ordered Sn0.25Ge0.75Te (Cm, no. 8), -1.5% (001) biaxial strain by r²SCAN → CBM effective mass 0.20 m_0